Computed values

compound  space group  theory  remark  E_form [eV/atom]
Ta3Te4  P63/m  OFR2  doubtful: it includes the strain energy of another functional's geometry  -0.3
YScAlInN4  P2/m  r²SCAN+rVV10  -  -1.4